DFT results

Formula & Symmetry & System & Theory & Remark & Formation energy from the elements [eV/atom] & measured \\
\hline
Sc$_{3}$Ni$_{2}$Cd & P4/mmm, no. 123 & - & HSE06 hybrid DFT & - & -0.4 & - \\
VPdTe$_{4}$ & Cm, no. 8 & - & rev-vdW-DF2 & - & -0.3 & - \\
BiCrI$_{6}$ & C2, no. 5 & - & rVV10 & - & -0.8 & - \\
LaMn$_{2}$Ge$_{2}$N & Cmmm, no. 65 & - & DFT (PBEsol) & - & -0.6 & - \\
Ge$_{2}$BiNbO$_{6}$ & R3, no. 146 & - & optB88-vdW & doubtful: it includes the strain energy of another functional's geometry & -1.7 & - \\
Nb$_{6}$CrOsRu$_{4}$ & Immm, no. 71 & - & PET-OMat-S (machine-learned potential) & - & -0.2 & - \\
Sn$_{2}$Se$_{3}$Te & R3m, no. 160 & - & rVV10 & - & -0.1 & - \\
Hf5Co & Cmmm & - & HSE06 hybrid DFT & doubtful: it includes the strain energy of another functional's geometry & 0.2 & - \\
Nb$_{6}$Mo$_{5}$Pt & Immm, no. 71 & - & DFT (PBEsol) & - & -0.2 & - \\
InSb & C2/m & - & OFR2 & - & 0.1 & InSb (zincblende, F-43m): formation enthalpy -30.5 kJ/mol (300 K) \\
Mg$_{3}$Zr$_{2}$TaZn$_{3}$Sn$_{3}$ & P$\bar{1}$, no. 2 & P$\bar{1}$ atomic arrangement with 56% mixed pairs & HSE06 hybrid DFT & doubtful: it includes the strain energy of another functional's geometry & -0.2 & - \\
BiAlH$_{6}$ & Fm$\bar{3}$m, no. 225 & - & DFT (PBEsol) & - & 0.3 & - \\
V$_{2}$SSe$_{3}$ & Pmm2, no. 25 & - & DFT-LDA & doubtful: it includes the strain energy of another functional's geometry & -0.7 & - \\
Fe$_{3}$Co$_{2}$Mn & P$\bar{3}$m1, no. 164 & - & revTPSS & doubtful: it includes the strain energy of another functional's geometry & 0.0 & - \\
CdMg$_{3}$Se$_{4}$ & Pmm2, no. 25 & - & DFT (PBEsol) & - & -1.0 & - \\
Lu6O6SeS2 & P-31m & - & r2SCAN meta-GGA & - & -3.4 & - \\
ZnMg$_{4}$Se$_{2}$Te$_{3}$ & C2/m, no. 12 & - & OFR2 & doubtful: it includes the strain energy of another functional's geometry & -0.9 & - \\
PdSiS & Pca2$_{1}$, no. 29 & - & SCAN & doubtful: it includes the strain energy of another functional's geometry & -0.6 & - \\
Hf2Zr4FeSn2 & Amm2 & - & WC & doubtful: it includes the strain energy of another functional's geometry & -0.4 & - \\
HfNb$_{2}$Ta$_{6}$C$_{6}$ & Immm, no. 71 & - & PET-MAD-S 1.6 (machine-learned potential) & - & -0.7 & - \\
Ti$_{4}$Ir$_{3}$ & R$\bar{3}$, no. 148 & - & DFT (PBEsol) & - & -0.8 & - \\
Pb$_{7}$SiC$_{4}$ & P3m1, no. 156 & - & HSE06 hybrid DFT & doubtful: it includes the strain energy of another functional's geometry & 0.9 & - \\
CaPdIn$_{4}$ & Cmcm, no. 63 & - & DFT (PBEsol) & - & -0.5 & - \\
Sb9Se4S2 & P-1 & - & BEEF-vdW & doubtful: it includes the strain energy of another functional's geometry & -0.1 & - \\
Ba$_{2}$Ru$_{3}$O$_{8}$ & C2/m, no. 12 & - & DFT (PBEsol) & - & -1.7 & - \\
KLaSSe & R3m, no. 160 & - & r2SCAN meta-GGA & - & -2.2 & - \\
UCr$_{2}$ & Imma, no. 74 & - & DFT (PBEsol) & - & 0.2 & - \\
Ru$_{4}$Cu$_{3}$Al$_{3}$ & Cm, no. 8 & - & r2SCAN meta-GGA & - & -0.2 & - \\
HfMoSi & P$\bar{6}$2m, no. 189 & - & PET-OMat-S (machine-learned potential) & - & -0.7 & - \\
Ca$_{4}$N$_{2}$Se & Cmcm, no. 63 & - & SevenNet-0 (machine-learned potential) & - & -1.2 & - \\
NaBe$_{4}$Bi$_{3}$ & R$\bar{3}$m, no. 166 & - & r2SCAN meta-GGA & - & 0.3 & - \\
Ti$_{4}$AlGeC$_{2}$ & P$\bar{6}$m2, no. 187 & - & mBEEF & - & -0.8 & - \\